DFT results

DFT (PBEsol) run on wurtzite gallium mononitride, (10-10) plane strained biaxially by +3% finished: E_strain = 23.58 meV atom⁻¹, half-trace of the in-plane stress tensor (compression negative) = 10.68 GPa
mBEEF run on Ba3 Ca1 Te4 in Cmmm, #65, (001) plane strained biaxially by -2% finished: E_strain = 6.690 meV atom⁻¹, half-trace of the in-plane stress tensor (compression negative) = -1.275 GPa
PET-OMAD-S (machine-learned potential) run on AZTS in I-42m, #121, (110) plane strained biaxially by -0.5% finished: E_strain = 0.327 meV atom⁻¹, half-trace of the in-plane stress tensor (compression negative) = -0.492 GPa
DFT (PBEsol) run on Ag3 Bi1 O6 Tl2 in C2/m, #12, (100) plane strained biaxially by -0.8% finished: E_strain = 0.661 meV atom⁻¹, half-trace of the in-plane stress tensor (compression negative) = -0.787 GPa
SevenNet-0 (machine-learned potential) run on Ni1 Pt1 Ti1 Zn1 in I-4m2, #119, uniaxially strained by -2.25% along [100] finished: E_strain = 1.271 meV atom⁻¹, σ_uniaxial (tensile > 0) = -1.294 GPa
PET-OMat-S (machine-learned potential) run on Ag1 Te1 Tl1 in Pnma, #62, +1.6% equibiaxial strain in (001), other strain components zero finished: E_strain = 2.916 meV atom⁻¹, half-trace of the in-plane stress tensor (compression negative) = 0.967 GPa
PET-OMAD-S (machine-learned potential) run on S1 Se3 Zn4 in P3m1, #156, (0001) plane strained biaxially by -1% finished: E_strain = 1.785 meV atom⁻¹, half-trace of the in-plane stress tensor (compression negative) = -1.348 GPa
HSEsol run on In4 N2 P1 Sb1 in P3m1, #156, -3% equibiaxial strain in (0001), other strain components zero (remark: doubtful) finished: E_strain = 23.40 meV atom⁻¹